Compound & Symmetry & Functional & E(lowest non-FM order) − E(FM) [meV per magnetic atom] \\
\hline
KFeZnAs$_{2}$ & I-4m2 & r2SCAN & -388 \\
Sr2La2Sb3 & I213 & r2SCAN & 16 \\